- Na$_3$Ca$_3$AlP$_4$ (P6$_3$mc): r2SCAN (remark: signs depend on the cell's orientation) optical-phonon contribution to the Pockels tensor element r$_{33}$ -0.43 pm/V, optical-phonon contribution to the Pockels tensor element r$_{13}$ 1.02 pm/V, optical-phonon contribution to the Pockels tensor element r$_{51}$ 0.84 pm/V
- In2AlAsSe3 (Cm): r2SCAN and r2SCAN+rVV10 (remark: signs depend on the cell's orientation) optical-phonon contribution to the Pockels tensor element r$_{42}$ -1.51 pm/V, optical-phonon contribution to the Pockels tensor element r$_{23}$ -0.14 pm/V, optical-phonon contribution to the Pockels tensor element r$_{11}$ 0.23 pm/V, optical-phonon contribution to the Pockels tensor element r$_{31}$ -0.38 pm/V, optical-phonon contribution to the Pockels tensor element r$_{51}$ 0.02 pm/V, optical-phonon contribution to the Pockels tensor element r$_{53}$ 0.03 pm/V